Calculated properties

With MACE-MPA-0 (machine-learned potential), we obtain for tetragonal VMnP (space group P4/nmm) a bulk modulus K of 179 GPa.
With PET-OMat-S (machine-learned potential), we obtain for monoclinic Ga₂AlInAsSb₃ (space group Cm) a bulk modulus K of 46 GPa.
Calculations on a neutral tantalum vacancy defect in monoclinic BiTaS₄ (space group Cm) (36-atom cell) with r²SCAN+D3(BJ) yield a density of states within about 0.4 eV of the Fermi energy of 0.195 states/eV per atom.
Calculations on monoclinic Zn₄TeS₂Se (space group Pm) with PET-OMAD-S (machine-learned potential) yield an E_f of -0.63 eV/atom.
Calculations on the (112̄0) hexagonal LiIr surface (space group P6̄m2) (6.6 Å film) with DFT-LDA yield a γ_surf of 2.66 J/m².
With WC, we obtain for rhombohedral AlInGa₂O₆ (space group R3) a theoretical E_g of 2.61 eV.
With HSEsol, we obtain for trigonal HgCdSe₂ (space group P3m1) a theoretical E_g of 0.40 eV.
With GGA-PBEsol, we obtain for the (112̄0) rhombohedral CuFe surface (space group R3̄m) (8.7 Å film) a total magnetic moment per atom of 1.35 Bohr magnetons per atom.
With HSE03, we obtain for rhombohedral ZnInAlO₄ (space group R3m) a theoretical min. direct gap of 3.227 eV.
Calculations on silver at the copper position in trigonal Al₂Cu (space group P3̄m1) (under +2% of biaxial strain in the (0001) plane ({111} on the underlying cubic axes), 1 in 9) with GGA-PBEsol yield a density of states within about 0.4 eV of the Fermi energy of 0.297 states/eV per atom.
With GGA-PBE, we obtain for tetragonal AlGaAs₂ (space group P4/mmm) a bulk modulus K of 77 GPa.
With PET-OMat-S (machine-learned potential), we obtain for CoPt2Ni2 (space group Imm2) a V/N of 13.0 Å³/atom.